At the DFT-HSE06 level, Sn$_\text{Ga}$-Vac$_\text{Ga}$ in gallium nitride (GaN) (charge 0, spin 1, about Cs symmetry, nucleus: Ga with 4 N at 1.92 to 1.96 Å, 1.92 Å from the atom with the most spin, mean of 2 alike) (remark: the isotropic part lacks core polarization) shows a Fermi contact term for ⁶⁹Ga of -51.8 MHz and a dipolar hyperfine coupling T(⁶⁹Ga) (A∥ = A$_{iso}$ + 2T) of 0.47 MHz.